DFT results

According to LAK on r²SCAN geometries, an O atom (bonded to 3 Ga; 3.75 Å from the defect) at interstitial H (charge -1; as a hydroxyl; nearest metals In at 2.5 Å, In at 2.5 Å, In at 2.8 Å, Zn at 2.8 Å and In at 3.0 Å) in amorphous InGaZnO4 cooled from the melt at 270 K/ps (remark: such values missed their lab check; a learned potential made the glass; metals trap two of the electrons, and in HSE06 such forms are almost never as stable as charge +1) has a ¹⁷O QCC (C_Q) of 6.07 MHz.